DFT results

indium zirconium bromide In2ZrBr6 (P-3m1); vdW-DF3-opt2; elastic constant C44 0.09 GPa
ordered Mg0.2Zn0.8 (I4/m), on the lattice of MgAl4; DFT-HSE06; density of states within about 0.2 eV of the Fermi level 0.290 states/eV per atom
NiSi (P213), on the lattice of NiGe; DFT-PBEsol; lowest optical phonon at the zone centre (negative if imaginary) 81.14 cm⁻¹
gadolinium gallium oxide Gd3GaO6 (Cm); DFT-HSE06; formation energy -2.99 eV per atom
calcium platinum nitride CaPtN (P42/mmc), +4.5% biaxial strain in the (110) plane; DFT-HSE06; lowest optical phonon at the zone centre (negative if imaginary) 47.67 cm⁻¹
AgRuAu2 intermetallic (I-4m2); DFT-r2SCAN; volume 16.8 Å³ per atom
Ba4ZnCd (Cmmm), -4.5% biaxial strain in the (001) plane, other dimensions held; PET-OMat-S (machine-learned potential); lowest optical phonon at the zone centre (negative if imaginary) 32.00 cm⁻¹
magnesium gallium telluride MgGa2Te4 (I-4); PET-OMat-S (machine-learned potential); formation energy -0.49 eV per atom
yttrium indium oxide Y4In2O9 (Cm); DFT-PBEsol; mean electron effective mass 0.36 electron masses
lithium barium silver phosphide LiBa2AgP2 (P-6m2), on the lattice of LiBa2AgAs2; DFT-HSE06; theoretical smallest direct gap 1.309 eV
SrZrAs2O8 (C2/m), at 4 GPa; DFT-r2SCAN; longest distance from Zr to its first shell of neighbours 2.102 Å; change in volume -7.495 %
barium lanthanum ruthenium oxide Ba2LaRuO6 (R-3); SevenNet-0 (machine-learned potential) (remark: not the ground state; without LO-TO splitting); highest zone-center phonon frequency 698 cm⁻¹